Formula, Space group, Method, Remark, CdSnAs2–CdSnP2 mixing energy (P-4m2 endmembers as reference) [meV atom⁻¹]
Cd2Sn2AsP3, "Fmm2, No. 42", hybrid DFT (HSE06), doubtful: it includes the strain energy of another functional's geometry, 2.817